First-principles data

With r2SCAN meta-GGA, we obtain for an O atom (bonded to 1 In, 1 Ga and 2 Zn; 2.82 Å from the defect) at an O vacancy (charge 0; the missing O was bonded to 1 In, 1 Ga and 1 Zn; nearest metals Ga at 1.5 Å, In at 1.9 Å, Zn at 3.0 Å, Zn at 3.4 Å and Zn at 3.7 Å) in InGaZnO₄ (amorphous, low density, 5.24 g/cm³) (remark: such values missed their lab check; a learned potential made the glass) a ¹⁷O quadrupolar coupling constant C_Q of 0.92 MHz and a quadrupolar asymmetry of 0.52.